According to HSE06 hybrid DFT, Mg substituting for In in bixbyite In₂O₃ (charge +1, spin 1, on the In site with 6 O at a mean 2.19 Å, about C1 symmetry, nucleus: In with 5 O at 2.09 to 2.20 Å, 3.7 Å from the atom with the most spin) (remark: a lower, rearranged state exists) has a quadrupole coupling eQVzz/h of ¹¹⁵In of -119 MHz, a field-gradient asymmetry η of 0.53, a net spin on the atom (in its Voronoi cell) of -0.004 electrons, a net s spin on the atom (in its PAW sphere) of -0.007 electrons, a net p spin on the atom (in its PAW sphere) of -0.006 electrons and a net d spin on the atom (in its PAW sphere) of 0.005 electrons. At the HSE06 hybrid DFT level, Hg substituting for Ga in monoclinic ZnGaInO₄ in P2/m, no. 10 (Ga and Zn ordered in rows, charge 0, spin 1/2, about Cs symmetry, nucleus: In with 6 O at 2.15 to 2.22 Å, 5.67 Å from the atom with the most spin, mean of 2 alike) shows a quadrupole coupling eQVzz/h of ¹¹⁵In of 159 MHz, a field-gradient asymmetry η of 0.74, a net spin on the atom (in its Voronoi cell) of -0.001 electrons, a net s spin on the atom (in its PAW sphere) of -0.001 electrons, a net p spin on the atom (in its PAW sphere) of -0.001 electrons and a net d spin on the atom (in its PAW sphere) of 0.001 electrons.